First-principles data

Q: What does r2SCAN meta-GGA give for a Ga atom (with a share of the trapped electrons; neighbours O at 1.87, 1.89 and 1.91 Å; nearest metal In at 2.62 Å; 1.72 Å from the defect) at an O vacancy holding one H (charge -1; as H on metal; the missing O was bonded to 1 In and 2 Ga; nearest metals Ga at 1.7 Å, In at 1.8 Å, Ga at 2.1 Å, Ga at 3.0 Å and Ga at 3.5 Å) in amorphous indium gallium zinc oxide with an atomic ratio of In:Ga:Zn = 2:3:1 (remark: such values missed their lab check; a learned potential made the glass; the structure isn't a minimum in HSE06; metals trap two of the electrons, and in HSE06 such forms are almost never as stable as charge +1; includes a lasting rearrangement of the glass)?
A: The ⁷¹Ga quadrupolar coupling constant C_Q is -13.5 MHz and the quadrupolar asymmetry parameter ηQ is 0.15.